Calculated properties

La2CoPdGe4Si2 (P4mm), 1 + 1 superlattice by SCAN (remark: doubtful: it includes the strain energy of another functional's geometry) => formation enthalpy -0.69 eV atom⁻¹
PbAt₂, isolated sheet, two layers, parallel, At over Pb by DFT-LDA => theoretical band gap 1.75 eV
VCrN (P31m), 1 + 1 superlattice by DFT-LDA => electronic density of states near the Fermi level (within about 0.4 eV) 0.872 states/eV per atom
HgCdS₂ (P4/nmm), 4 + 4 superlattice by GGA-PBEsol => mean atomic volume 20.1 A^3/atom
CuSF (C2/m) by SCAN+rVV10 (remark: doubtful: it includes the strain energy of another functional's geometry) => formation enthalpy -0.83 eV atom⁻¹
LuCa₂GeN (P4/mmm) by GGA-PBEsol => C33 196.8 GPa, C44 70.75 GPa, highest Γ-point phonon frequency of the simulation cell 423.7 cm-1, Poisson's ratio from the Hill-averaged bulk and shear moduli 0.171, polycrystalline longitudinal sound velocity 5.416 km/s, transverse elastic wave velocity in the polycrystal 3.414 km/s
AgTi (Pmma) by HISS => theoretical band gap 0.00 eV
InPdAu₃ (P3m1) by HSE (remark: doubtful: it includes the strain energy of another functional's geometry) => formation enthalpy -0.13 eV atom⁻¹